When TiZrGe2Si2 in C2/m, #12 is calculated with AM05 (remark: doubtful: it includes the strain energy of another functional's geometry), the formation enthalpy is -0.4 eV/atom.
When AuScS2 in P3m1, #156 is calculated with hybrid DFT (HSE06), the formation enthalpy is -1.2 eV/atom.
When Sn4AgCo in P4/mmm, #123 is calculated with PET-OMat-S (machine-learned potential), the formation enthalpy is 0.0 eV/atom.
We ran HSE06+D3(BJ) on VTiS4 in P2/m, #10 and found that its formation enthalpy is -1.3 eV/atom.
When BaSbO3 in R-3, #148 is calculated with DFT (LDA), the formation enthalpy is -2.4 eV/atom.
We ran DFT (PBEsol) on AlSc7N8 in I4/mmm, #139 and found that its formation enthalpy is -1.9 eV/atom.
When In2GaAl3As6 in C222 is calculated with BEEF-vdW (remark: doubtful: it includes the strain energy of another functional's geometry), the formation enthalpy is -0.3 eV/atom.
When SnInV4C2 in P-6m2, #187 is calculated with PET-MAD-S 1.6 (machine-learned potential), the formation enthalpy is -0.4 eV/atom.